Calculated properties

GGA-PBEsol run on CsKAgSb in Ama2, No. 40 finished: enthalpy of formation = -0.36 eV per atom
rVV10 run on V7Ge in Pm-3, No. 200 finished: enthalpy of formation = -0.13 eV per atom